Computed values

With DFT (r2SCAN), we obtain for a neutral gold-on-scandium antisite (8-fold site) in Sc₃Pt₂Au in P4/mmm (24-atom host supercell, chemical potentials taken from the elemental phases) a defect formation enthalpy ΔHf of 1.4 eV.

Calculations on LaAlGe2 in Cmcm with BEEF-vdW (remark: doubtful: it includes the strain energy of another functional's geometry) yield a formation enthalpy of -0.5 eV per atom.

With PBE0-1/3, we obtain for LaY₅N₆ in C2/m a calculated widest band gap in the vicinity of the Fermi level of 2.283 eV and a calculated gap between the highest occupied and lowest unoccupied levels of 2.283 eV.

Calculations on Ag₆ZnSn₂ in Immm with HSE03 yield a density of states within about 0.4 eV of the Fermi energy of 0.298 states/eV per atom.

Calculations on a nanosheet of Hf₂ZrNbS₈ in Pm (2-layer) with rVV10 yield a cleavage energy of 0.4 J m-2.

With AM05, we obtain for the (11-20) surface of Pd2NiAu in R-3m (4.1 Å film) a work function of 4.6 eV.

With DFT (LDA), we obtain for La₆IrRhO₁₄ in C2/m a density of states within about 0.4 eV of the Fermi energy of 0.584 states/eV per atom, a spin polarization near the Fermi level of -9.18 % and a largest local magnetic moment (spin contribution) of 0.506 μ_B.

Calculations on KAuCl2 in C2/m with DFT (LDA) yield an electron effective mass m* of 0.63 m0.

With hybrid DFT (HSE06), we obtain for VW₂Si₆ in C222 a density of states within about 0.2 eV of the Fermi energy of 0.214 states/eV per atom.

With DFT (PBEsol), we obtain for Ir₅Pt in Cmmm an elastic-constant Debye temperature TD of 415.6 K.

With OFR2, we obtain for BaLa₄ in I4/mmm a density of states within about 0.4 eV of the Fermi energy of 1.641 states/eV per atom.

Calculations on a (010) slab of TlI₃ in Pnma (film 6.2 angstroms in thickness) with SevenNet-l3i5 (machine-learned potential) yield a γ_surf of 0.0 J m-2.

Calculations on the (11-20) surface of YScPd2Ga2 in P-3m1 (8.8 Å film) with DFT (LDA) yield a work function of 4.3 eV.

With r²SCAN+SOC, we obtain for the neutral titanium vacancy in Ti₃Pd₄ in R3̄ (28-atom simulation cell, Pd-rich chemical potentials) a defect formation enthalpy ΔHf of 0.2 eV.

With DFT (PBEsol), we obtain for a sheet of Mn2NiO8 a CBM depth below vacuum of 7.2 eV.

Calculations on the (100) surface of FePdP in P4/nmm (10.8 Å film) with DFT (LDA) (remark: doubtful: it includes the strain energy of another functional's geometry) yield a γ_surf of 2.3 J m-2.